Computed values

When the reaction Al(NMe2)2* + F* + Ga(NMe2)3(g) → Al(NMe2)3* + GaF(NMe2)2(g) at a top Al atom (originally bonded to 5 F) on glassy AlF3 (surface area of 1.39 nm² per cell) is calculated with RPBE//r2SCAN+rVV10 (remark: not checked against measurements; one site of one small amorphous model), the ΔE of ligand uptake is 0.46 eV.
When the reaction AlCl* + F* + SiCl4(g) → AlCl2* + SiFCl3(g) at a top Al atom (originally bonded to 3 O and 3 F) on fluorinated alpha-Al2O3(0001), 15.3 F/nm² (surface area of 1.37 nm² per cell) is calculated with rev-vdW-DF2//r2SCAN+rVV10 (remark: not checked against measurements; a state may be metastable), the ΔE of ligand uptake is 0.79 eV.